Compound & Symmetry & System & Theory & Remark & Result \\
\hline
the reaction SiH3F* → SiH3* + F* on Si-terminated tetragonal MoSi2(112) & - & - & r2SCAN+rVV10//rev-vdW-DF2 & the same calculation in rev-vdW-DF2 missed its lab check & forward activation barrier from the adsorbed reactant 0.71 eV; transition-state level on the energy profile, with the gas-phase reactant as zero 0.41 eV \\
free-standing (101) slab of polar orthorhombic (Pca21) ZrO$_{2}$ with 8 cation layers & - & polar axis along c, 1×2 supercell, 1 O²⁻ transferred from the negative to the positive surface per 74 Å² & one-shot HSE06 on r2SCAN+rVV10 orbitals and geometries & not checked against measurements & γ$_{surf}$ (mean of both faces) 1.62 J/m²; ΔE$_{tot}$ w.r.t. the bulk P21/c phase 530.3 meV per cation; energy of the uncleaved crystal above the bulk monoclinic phase (space group P21/c) 62.4 meV per cation; ΔE per added surface charge pair vs. the bare slab (ΔE < 0 is favorable) -1.507 eV; change in ionization potential relative to the bare film (from the bulk VBM, averaged over both surfaces) -0.15 eV \\
bare amorphous Al2O3 & - & bis(ethylcyclopentadienyl)ruthenium adsorbed on a full inhibitor layer of (dimethylamino)trimethylsilane (bound by SiMe3(NMe2) → SiC4H12N* + CH3*; 0.9 per nm²), 1.11 nm² cell, gas at 10 Pa & transition-state theory on HSE06-D3(BJ)//r2SCAN+rVV10 & not checked against measurements; one patch of a glass that a learned potential made; with estimated vibrations & log10(θ) at adsorption-desorption equilibrium for the intact molecule, 250 °C, reactions ignored -1.8 \\
bcc Mo(111) with one adsorbed C atom per cell & - & 155 Å² surface cell & r2SCAN + Boltzmann transport & this method missed its lab check & diffuse scattering fraction 1 - p (0 for specular scattering) 0.896; surface-scattering contribution to the resistivity–thickness product per surface, thick-film limit 10.35 μΩ cm nm; diffuse-scattering cross-section of a single defect -9.4 Å²; Δ(ρd) at 1 defect/nm², relative to the clean surface -1.08 μΩ cm nm \\
amorphous In-Ga-Zn oxide (In:Ga:Zn = 3:1:1) & - & O atom (bonded to 2 In and 1 Ga; 2.84 Å from the defect) at an O vacancy holding two H (charge 0; as two H on metals; the missing O was bonded to 1 In and 3 Zn; nearest metals Zn at 1.9 Å, Zn at 2.1 Å, In at 2.1 Å, Zn at 2.8 Å and Zn at 3.3 Å) & r2SCAN & not checked against measurements; a learned potential made the glass; with the core hole its sign may differ & O 1s binding energy shift in the initial-state approximation, relative to the O mean in the pristine film -0.31 eV; defect-induced initial-state shift in the O 1s binding energy of the same atom -0.26 eV \\
amorphous Ga-Zn oxide (Ga:Zn = 1:2) & - & O atom (bonded to 1 Ga and 3 Zn; 3.01 Å from the defect) at an O vacancy (charge 0; the missing O was bonded to 1 Ga and 2 Zn; nearest metals Ga at 1.5 Å, Zn at 1.6 Å, Zn at 2.0 Å, Ga at 3.1 Å and Zn at 3.6 Å) & LAK on r2SCAN geometries & such values missed their lab check; a learned potential made the glass & C_Q(¹⁷O) -1.94 MHz \\
low-density a-InGaZnO$_{4}$ (ρ = 5.24 g/cm³) & - & In atom (bonded to 5 O at 2.09 to 2.17 Å), quenched, defect-free, sample ID 3 & LAK on r2SCAN geometries & such values missed their lab check, which had only other elements; a learned potential made the glass & ¹¹⁵In NQCC (C_Q) 245 MHz \\
Si3N4 on the polar faces of Al0.25Ga0.75N & - & N atom (bonded to 1 Al at 1.81 Å and 2 Ga at 1.85 Å; 3.7 Å from the defect's centre; 1.0 Å into the Al0.25Ga0.75N from the interface at the N face (000-1) of Al0.25Ga0.75N) at an N vacancy (charge -1; 2.3 Å into the amorphous Si3N4 from the interface at the N face (000-1) of Al0.25Ga0.75N) in a stack & PBEsol ΔSCF on HSE06 geometries & atoms' shifts narrowly missed their lab check; one small model of the interface; includes a wider rearrangement of the stack; a bond of the stack has broken & N 1s binding energy minus its average over interior sites of the Al$_{0.25}$Ga$_{0.75}$N without the defect -1.69 eV; initial-state contribution to the N 1s core-level shift relative to the mean line position inside defect-free Al$_{0.25}$Ga$_{0.75}$N -1.78 eV; N 1s CLS, final-state term (zero at the mean line inside defect-free Al$_{0.25}$Ga$_{0.75}$N) 0.09 eV \\
cubic Ru & Fm$\bar{3}$m & - & RPBE & - & length of lattice vector a 3.829 angstrom \\
zircon-type HfSiO$_{4}$ & - & H-H pair (H$_\text{i}$–H$_\text{i}$), charge state -2, C2 symmetry & r2SCAN & - & 2nd shortest H–Si bond length at the defect 1.564 angstrom; shortest H–Si bond length at the defect 1.563 angstrom; total magnetic moment (spin contribution) 0 μ_B \\
the reaction SiH3OCH3* → SiH2OCH3* + H* on Si-terminated TaSi2(10-12) & - & - & harmonic transition-state theory on RPBE//rev-vdW-DF2 & - & log₁₀ of the forward rate constant k$_{f}$ (s⁻¹) at 200 °C 11.9; log₁₀ of the forward rate constant k$_{f}$ (s⁻¹) at 300 °C 12.0; log₁₀ of the forward rate constant k$_{f}$ (s⁻¹) at 400 °C 12.1; log10 of the reactive sticking coefficient at 300 °C -3.6 \\
gas-phase dissociative electron attachment e⁻ + IrCp(PH3) → Ir(PH3) + Cp⁻ & - & - & B2GP-PLYP-D3(BJ)//ωB97X-D3(BJ) & not checked against measurements & thermochemical threshold E$_{th}$(0 K) 1.46 eV \\